First-principles data

Task: estimate the PBEsol result for interstitial Cu at the Σ5 (210)[001] symmetric tilt grain boundary in rock-salt TiN (area per solute atom of 0.80 nm²) (remark: not checked against measurements).
Answer: E_seg at the most stable site, relative to a bulk TiN interstitial site (negative = bound) -6.97 eV